Simulation summary

perovskite YTiO3 in Pnma by HSE06+D3 (remark: the highest polar mode's) → Γ-point TO mode frequency 575 cm⁻¹